Simulation summary

compound & system & theory & remark & energy of dissociation at 0 K [eV] \\
\hline
the gas-phase dissociation SnF2Br2⁺ → SnFBr2 + F⁺ & - & ωB97M-V//ωB97X-D3(BJ) & not checked against measurements & 10.85 \\
gas-phase elimination of an atomic chlorine anion from CoClBr⁻ to leave CoBr & - & ωB97M-V//ωB97X-D3(BJ) & not checked against measurements & 3.11 \\
bond cleavage in gaseous C$_{2}$F⁻ yielding CF⁻ and a neutral C atom & parent molecule: fluoroethynyl radical & ωB97M-V//ωB97X-D3(BJ) & not checked against measurements & 7.94 \\
reaction SFBr⁺(g) → SF⁺(g) + Br(g) & - & ωB97M-V//ωB97X-D3(BJ) & not checked against measurements & 2.92 \\
gas-phase dissociation TaCl4(NMe2)⁻ → TaCl3(NMe2)⁻ + Cl & - & ωB97M-V//ωB97X-D3(BJ) & not checked against measurements; a ground state's spin is unsure; spin-contaminated & 4.71 \\
gas-phase dissociation n-C6H14⁺ → nBu⁺ (rearranged) + C2H5 & parent molecule: hexane & ωB97M-V//ωB97X-D3(BJ) & not checked against measurements & 0.80 \\
the gas-phase dissociation WCl5(PMe3)⁺ → WCl5 + PMe3⁺ & - & ωB97M-V//ωB97X-D3(BJ) & not checked against measurements; far from the other functionals & 1.35 \\
gas-phase dissociation SiMe(SiH3)⁺ → SiMe + SiH3⁺ & - & ωB97M-V//ωB97X-D3(BJ) & not checked against measurements & 2.94 \\
the gas-phase dissociation ZrCp(OH)2⁺ → Zr(OH)2 + Cp⁺ & - & ωB97M-V//ωB97X-D3(BJ) & not checked against measurements; a ground state's spin is unsure & 7.07 \\
the gas-phase dissociation ZrCl2(OMe)2⁻ → ZrCl(OMe)2 + Cl⁻ & - & ωB97M-V//ωB97X-D3(BJ) & not checked against measurements & 1.98 \\
the gas-phase dissociation Zn(OMe)⁺ → Zn + OCH3⁺ (rearranged) & - & ωB97M-V//ωB97X-D3(BJ) & not checked against measurements; the ion is at best metastable & -0.17 \\
gas-phase dissociation COBr2⁺ (in loosely held pieces) → CBr2⁺ + O & - & ωB97M-V//ωB97X-D3(BJ) & not checked against measurements & 5.72 \\
the gas-phase dissociation AlMe2(CH2tBu)⁻ → AlMe2 + CH2tBu⁻ & - & ωB97M-V//ωB97X-D3(BJ) & not checked against measurements; the ion is at best metastable & 3.24 \\
gas-phase dissociation Cu(OH)(dmap)⁻ (rearranged) → Cu(dmap)⁻ + OH & dmap: 1-dimethylamino-2-propoxo & ωB97M-V//ωB97X-D3(BJ) & not checked against measurements; the double hybrid and the other functionals disagree & 4.69 \\
the gas-phase dissociation CrO2Br⁻ → CrOBr + O⁻ & - & ωB97M-V//ωB97X-D3(BJ) & not checked against measurements; unsure, as CCSD(T) disagrees; the double hybrid and the other functionals disagree & 6.40 \\
gas-phase dissociation 1,3-C4H6⁺ → CH2CHCHCH⁺ (rearranged) + H & parent molecule: 1,3-butadiene & ωB97M-V//ωB97X-D3(BJ) & not checked against measurements & 2.85 \\
gas-phase dissociation WCl5(NEtMe)⁺ → WCl4(NEtMe)⁺ + Cl & - & ωB97M-V//ωB97X-D3(BJ) & not checked against measurements; the ion is at best metastable & 1.21 \\
gas-phase dissociation Al(CH2Ph)Cl2⁻ → Al(CH2Ph)Cl + Cl⁻ & - & ωB97M-V//ωB97X-D3(BJ) & not checked against measurements & 2.49 \\
gas-phase dissociation SnMe2Et⁻ → SnMeEt + CH3⁻ & - & ωB97M-V//ωB97X-D3(BJ) & not checked against measurements & 3.21 \\
gas-phase dissociation HfCpBr⁻ → HfCp⁻ + Br & - & ωB97M-V//ωB97X-D3(BJ) & not checked against measurements & 5.18 \\
gas-phase fragmentation [Mo(PH$_{3}$)]⁺ → Mo⁺ + PH$_{3}$ & - & ωB97M-V//ωB97X-D3(BJ) & not checked against measurements & 1.55 \\
gas-phase dissociation Zr(NH2)2(NMe2)2⁻ → Zr(NH2)(NMe2)2⁻ + NH2 & - & ωB97M-V//ωB97X-D3(BJ) & not checked against measurements; more diffuse functions might bind the anion more; the ion is at best metastable & 3.69 \\
the gas-phase dissociation ClO⁻ → O⁻ + Cl & - & ωB97M-V//ωB97X-D3(BJ) & not checked against measurements & 3.51 \\
bond cleavage in gaseous C$_{6}$F$_{12}$O⁻ yielding CF$_{3}$CFC(O)CF(CF$_{3}$)$_{2}$⁻ and a neutral F atom & parent molecule: perfluoro(2-methyl-3-pentanone) & ωB97M-V//ωB97X-D3(BJ) & not checked against measurements & 2.85 \\